Computed values

Q: What does r2SCAN, averaged at 300 K, over all directions give for NaTbSe<sub>2</sub> (I4<sub>1</sub>/amd, no. 141)?
A: The average hole effective mass is 0.75 mₑ.

Task: estimate the RPA, on RPBE's structures result for the (010) facet of Dy<sub>2</sub>Ni<sub>2</sub>Tl (Cmmm, no. 65).
Answer: RPA adsorption energy of CO -1.81 eV

Q: What does r2SCAN give for Ca<sub>2</sub>GeO<sub>4</sub> (calcium orthogermanate) (Fd-3m, no. 227)?
A: The formation energy of the most stable exchange antisite pair is 2.62 eV.

Task: estimate the r2SCAN result for the (203) facet of Sr<sub>2</sub>CuGaO<sub>3</sub>S (P4/nmm, no. 129).
Answer: surface energy 0.90 J/m²

Q: What does G0W0@HSE06 give for Sr<sub>2</sub>OCl<sub>2</sub> (Ibam, no. 72) (start: HSE06)?
A: The smallest direct quasiparticle gap from G0W0 on top of HSE06 is 6.23 eV and the excess of the smallest direct quasiparticle bandgap over the fundamental one in one-shot GW from HSE06 is 0.03 eV.

Task: estimate the r2SCAN+rVV10 result for the (10-2) surface of LiH5C3O4 (P21/c).
Answer: surface energy 0.23 J/m²

Q: What does r2SCAN+rVV10 give for the (10-10) facet of Sc<sub>3</sub>TaN<sub>4</sub> (P6<sub>3</sub>/mmc, no. 194)?
A: The surface energy is 2.34 J/m².

Task: estimate the r2SCAN+U result for NaV<sub>2</sub>O<sub>4</sub> (Pnma, no. 62).
Answer: mass density 4.42 g/cc and decomposition energy (negative if stable) -4 meV atom⁻¹

Task: estimate the r2SCAN result for the (213) facet of D022 hafnium trialuminide.
Answer: surface energy 1.80 J/m²

Task: estimate the r2SCAN result for Ca<sub>47</sub>TiSn<sub>16</sub>O<sub>16</sub> (I4/mmm, no. 139).
Answer: mass density 3.82 g/cc, decomposition energy (negative if stable) 15 meV atom⁻¹, cohesive energy E<sub>c</sub> 4.29 eV atom⁻¹ and DOS(E<sub>F</sub>) 0.00 per eV per atom

Q: What does HSE06+D3 give for scheelite-type barium tungstate (I4<sub>1</sub>/a, no. 88)?
A: The E<sub>f</sub> is -2.68 eV atom⁻¹.
In experiments on BaWO4 (I41/a), the formation enthalpy is -1703 kJ/mol (298 K).

Q: What does r2SCAN give for Y8CoNi8Bi7 (F-43m)?
A: The volume per atom is 22.1 Å^3/atom.

Task: estimate the r2SCAN result for the (10-10) surface of C14 HfAl2 (P63/mmc).
Answer: workfunction 3.93 eV

Q: What does r2SCAN+rVV10 give for La<sub>2</sub>Ir<sub>2</sub>Sn (P4/mbm, no. 127)?
A: The K<sub>0</sub> is 95 GPa.

Task: estimate the r2SCAN result for Au<sub>6</sub>CdIn (Amm2, no. 38).
Answer: mass density 16.10 g/cc, decomposition energy (negative if stable) 1 meV atom⁻¹, cohesive energy E<sub>c</sub> 3.15 eV atom⁻¹ and DOS(E<sub>F</sub>) 0.30 per eV per atom

Q: What does HSE06 give for Cu2HgGeTeSe3 (Cm)?
A: The computed smallest valence-to-conduction band separation at the same k-point is 0.46 eV and the computed E<sub>g</sub>^SOC is 0.34 eV.